{"compound": "Ag₅As", "space_group": "Amm2", "method": "r2SCAN meta-GGA", "CIELAB lightness L*": 88, "CIELAB red-green coordinate a*": -1, "CIE 1976 b* coordinate": 6, "CIELAB chroma": 6}